DFT results

Ru2YP2 (space group I4/mmm, no. 139) by optB88-vdW -> ΔH_f -1.0 eV atom⁻¹
RbHI2 (space group I4/mcm, no. 140) by HSE06 -> ΔH_f -0.9 eV atom⁻¹
RuNiCuAl3 (space group P4mm) by rev-vdW-DF2 -> ΔH_f -0.5 eV atom⁻¹
MgRh2Li (space group Fm-3m, no. 225) by PET-OMat-S (machine-learned potential) -> ΔH_f -0.2 eV atom⁻¹
In4Sb3As (space group Pm-3m, no. 221) by PET-OMAD-S (machine-learned potential) -> ΔH_f 0.0 eV atom⁻¹
AlAu2 (space group P63/mmc, no. 194) by HSE06 (remark: doubtful: it relaxed to a cell whose proportions differ from the given one's by over 8%) -> ΔH_f -0.2 eV atom⁻¹; vs measured: AlAu2 (phase not stated): formation enthalpy -25 kcal/mol (298 K)
chalcopyrite TlAgSe2 (space group I-42d, no. 122) by PBEsol+D3(BJ) -> ΔH_f -0.1 eV atom⁻¹
LaCoIrGe2 (space group I-4m2) by r2SCAN-L -> ΔH_f -0.7 eV atom⁻¹
NaGeP (space group R3m, no. 160) by r2SCAN+rVV10 -> ΔH_f -0.4 eV atom⁻¹
Mg2SO (space group Cmmm, no. 65) by SCAN+rVV10 -> ΔH_f -2.2 eV atom⁻¹
PdSr3Ba (space group I4mm, no. 107) by r2SCAN+D3(BJ)-ATM -> ΔH_f -0.3 eV atom⁻¹
GaCdSbSe (space group R3m, no. 160) by MS-PBEl -> ΔH_f -0.4 eV atom⁻¹
Nb2Ta4C3 (space group P3m1, no. 156) by PBEsol -> ΔH_f -0.6 eV atom⁻¹
Pt3PdS4 (space group C2/m, no. 12) by SOGGA -> ΔH_f -0.2 eV atom⁻¹
ZrPtNi4 (space group F-43m) by PBEsol -> ΔH_f -0.5 eV atom⁻¹
In2AuIrMg4 (space group P-6m2, no. 187) by r2SCAN+rVV10 -> ΔH_f -0.4 eV atom⁻¹